intermetallic CoNiCu2 (Pmm2) | r²SCAN | near-Fermi-level density of states (DOS, window half-width ≈ 0.4 eV): 0.793 states/eV per atom | spin polarisation near the Fermi level: -54.03 % | largest on-site spin moment: 1.977 μ_B
bcc W | GGA-PBE | near-Fermi-level density of states (DOS, window half-width ≈ 0.4 eV): 0.478 states/eV per atom | Hill-averaged shear modulus GH: 147.3 GPa | VRH Young's modulus: 380.5 GPa | elastic constant C11: 512.2 GPa | elastic constant C12: 200.9 GPa | elastic constant C44: 142.0 GPa; vs expt.: shear modulus 160 GPa (isotropic-solid value), Young's modulus 400 GPa (bulk), C11 500 GPa (single crystal, 298 K), C12 203 GPa (bcc, single crystal), C44 160.8 GPa (bcc, 298 K)
S-MgCuAl2, neutral Mg vacancy, simulation box of 32 atoms | r²SCAN | near-Fermi-level density of states (DOS, window half-width ≈ 0.4 eV): 0.274 states/eV per atom
ZrTiSeTe3 (Pm), substitutional Sb impurity at the Te site (site 3 of 6), 8.33% Sb doping | LDA | near-Fermi-level density of states (DOS, window half-width ≈ 0.4 eV): 0.430 states/eV per atom
NiPS4 (C2/m) | LDA | near-Fermi-level density of states (DOS, window half-width ≈ 0.4 eV): 0.497 states/eV per atom | largest on-site spin moment: 0.000 μ_B
LiMgPtSn (F-43m), Ti substituting for Mg, 1 in 8 | GGA-PBEsol | near-Fermi-level density of states (DOS, window half-width ≈ 0.4 eV): 0.261 states/eV per atom
zirconium tantalum carbide ZrTa3C4 (Pm-3m), neutral Ta vacancy, simulation box of 32 atoms | GGA-PBEsol | near-Fermi-level density of states (DOS, window half-width ≈ 0.4 eV): 0.258 states/eV per atom
Nb2S3Se (P3m1), neutral S antisite on the Se site (site 1 of 2), simulation box of 36 atoms | GFN1-xTB (tight binding) | near-Fermi-level density of states (DOS, window half-width ≈ 0.4 eV): 0.972 states/eV per atom
ScCu2N2Cl (P-6m2), neutral N vacancy, 24-atom cell | GGA-PBEsol | near-Fermi-level density of states (DOS, window half-width ≈ 0.4 eV): 0.533 states/eV per atom
manganese zinc sulfide MnZnS2 (P4/mmm) | r²SCAN | near-Fermi-level density of states (DOS, window half-width ≈ 0.4 eV): 0.122 states/eV per atom | spin polarisation near the Fermi level: 56.68 % | largest on-site spin moment: 4.374 μ_B | energy of mixing ΔE_mix (reference states: MnS and ZnS, both in space group Fm-3m): 0.544 meV atom⁻¹
Hf3TiN4 (Pmmm), W substituting for Hf (site 1 of 2), 1 in 12 | GGA-PBEsol | near-Fermi-level density of states (DOS, window half-width ≈ 0.4 eV): 0.339 states/eV per atom
intermetallic TaWMo (Cmmm) | GGA-PBEsol | near-Fermi-level density of states (DOS, window half-width ≈ 0.4 eV): 0.493 states/eV per atom | energy of mixing ΔE_mix (reference states: W2Mo and Ta2Mo, both in space group Fmmm): -68.85 meV atom⁻¹
MoSiAs (P4/nmm), Ge substituting for Si, 1 in 8 | MS2 | near-Fermi-level density of states (DOS, window half-width ≈ 0.4 eV): 0.511 states/eV per atom
D022 NbAl3 (I4/mmm), substitutional Ga impurity at the Al site (site 2 of 2), 1 of 27 replaced | r²SCAN | near-Fermi-level density of states (DOS, window half-width ≈ 0.4 eV): 0.130 states/eV per atom
B2 CoFe (Pm-3m) | GGA-PBEsol (remark: doubtful) | near-Fermi-level density of states (DOS, window half-width ≈ 0.4 eV): 0.742 states/eV per atom | spin polarisation near the Fermi level: -56.12 %
zirconium hafnium nitride ZrHfN2 (P4/mmm), neutral N vacancy (next to 4 Hf and 2 Zr), simulation box of 32 atoms | GGA-PBE | near-Fermi-level density of states (DOS, window half-width ≈ 0.4 eV): 0.336 states/eV per atom
osmium oxide OsO2 (P42/mnm) | GGA-PBEsol | near-Fermi-level density of states (DOS, window half-width ≈ 0.4 eV): 0.554 states/eV per atom | directionally averaged bare plasma frequency: 3.402 eV | ωp (basal plane): 3.426 eV | c-axis Drude plasma frequency: 3.353 eV | orientation-averaged ρλ product: 15.44 10⁻¹⁶ Ω m² | ρ0λ within the basal plane: 15.22 10⁻¹⁶ Ω m²
epsilon-FeSi-type NiSi | rSCAN | near-Fermi-level density of states (DOS, window half-width ≈ 0.4 eV): 0.331 states/eV per atom
intermetallic Cu6GaSn (P-6m2), neutral H in an interstitial position, simulation box of 24 atoms | GGA-PBEsol | near-Fermi-level density of states (DOS, window half-width ≈ 0.4 eV): 0.284 states/eV per atom
niobium molybdenum sulfide NbMoS4 (P-6m2), substitutional Bi impurity at the Mo site, 1 of 4 replaced | GFN1-xTB (tight binding) (remark: doubtful: it relaxed to a cell whose proportions differ from the given one's by over 8%) | near-Fermi-level density of states (DOS, window half-width ≈ 0.4 eV): 0.676 states/eV per atom
rutile-type RuO2, substitutional Cl impurity at the O site, 1 of 16 replaced | GGA-PBEsol | near-Fermi-level density of states (DOS, window half-width ≈ 0.4 eV): 0.645 states/eV per atom
tin silicide Sn3Si5 (R3m), substitutional Sb impurity at the Sn site (site 1 of 3), biaxial ε∥ = +1.6% on (0001), 8.33% Sb | LDA | near-Fermi-level density of states (DOS, window half-width ≈ 0.4 eV): 0.125 states/eV per atom
cobalt zirconium silicide Co2ZrSi2 (I4/mmm) | revPBE | near-Fermi-level density of states (DOS, window half-width ≈ 0.4 eV): 0.555 states/eV per atom
tungsten titanium carbide WTiC2 (R-3m), neutral W vacancy, simulation box of 28 atoms | WC | near-Fermi-level density of states (DOS, window half-width ≈ 0.4 eV): 0.308 states/eV per atom
chromium phosphide Cr3P (I-4), substitutional Co impurity at the Cr site (next to 12 Cr and 2 P), 8.33% Co doping | r²SCAN | near-Fermi-level density of states (DOS, window half-width ≈ 0.4 eV): 0.887 states/eV per atom
full-Heusler MnCo2Si, substitutional Fe impurity at the Co site, 25% Fe doping | LDA | near-Fermi-level density of states (DOS, window half-width ≈ 0.4 eV): 0.618 states/eV per atom | spin polarisation near the Fermi level: 49.51 % | total magnetic moment per cell: 8.995 μ_B | largest on-site spin moment: 2.638 μ_B
TiTa3Nb2C3 (Cm) | GGA-PBEsol | near-Fermi-level density of states (DOS, window half-width ≈ 0.4 eV): 0.404 states/eV per atom
shandite-type Ni3Sn2S2 (R-3m) | LDA (remark: doubtful) | near-Fermi-level density of states (DOS, window half-width ≈ 0.4 eV): 0.488 states/eV per atom
platinum zinc phosphide Pt5ZnP (P4/mmm), neutral interstitial Pt, simulation box of 28 atoms | GGA-PBE | near-Fermi-level density of states (DOS, window half-width ≈ 0.4 eV): 0.459 states/eV per atom
copper sulfide CuS2 (Pa-3) | GGA-PBE | near-Fermi-level density of states (DOS, window half-width ≈ 0.4 eV): 0.503 states/eV per atom
zirconium titanium nitride ZrTi5N6 (C2/m) | GGA-PBE | near-Fermi-level density of states (DOS, window half-width ≈ 0.4 eV): 0.399 states/eV per atom
NbWMoSi6 (Fmm2) | r²SCAN | near-Fermi-level density of states (DOS, window half-width ≈ 0.4 eV): 0.247 states/eV per atom